First-principles data

formula, symmetry, case, method, result
PdFe4Pt2, Cm, -, DFT (PBEsol), density 13.05 g/cm^3; nearest-neighbor distance averaged over all atoms 2.563 Å; lattice parameter a 8.904 Å; b 2.683 Å; unit-cell parameter c 7.675 Å; β angle of the conventional unit cell 92.59 °
NbPtCu(11-20) surface, P-6m2, 6.5 Å thick film, BEEF-vdW, average DOS within approximately ±0.2 eV of the Fermi level 0.862 states/eV per atom
Ca2Cu3ZnGe4, P-4m2, "neutral Ca monovacancy (V_{Ca}), 30-atom host supercell, chemical potentials taken from the elemental phases", PET-OMat-S (machine-learned potential), formation enthalpy 3.15 eV
NbRh5Si, P4/mmm, "Ir substituting for Rh (Ir_{Rh}) (11-fold site), on 1 of 20 sublattice sites", MACE-MPA-0 (machine-learned potential), substitution energy 0.09 eV